First-principles data

formula & symmetry & case & functional & DOS near E$_F$ (about ±0.4 eV) [states/eV per atom] \\
\hline
Zr2Si & P31m & - & hybrid DFT (HSE06) & 0.520 \\
MgPt$_2$Ga & P4/mmm & - & DFT (PBEsol) & 0.246 \\
La$_2$AuSb$_4$ & P$\bar{4}$m2 & neutral Sb antisite on the Au site, 28-atom host supercell & hybrid DFT (HSE06) & 0.302 \\
Ca$_2$ScPt$_4$Al$_3$ & P$\bar{4}$m2 & neutral Al vacancy defect (8-fold site), 30-atom host supercell & DFT (PBEsol) & 0.493 \\